First-principles data

Formula & Case & Theory & Remark & Shortest P-Rh distance [Å] & Bader charge of the P solute [e] & Expansion normal to the boundary, relative to the clean one [Å] \\
\hline
P at the Σ5(001) twist GB in fcc Rh & interstitial solute, 1.38×10¹⁴ atoms/cm² & DFT (r2SCAN) & the solute changed the boundary's structure & 2.30 & 0.14 & 0.10 \\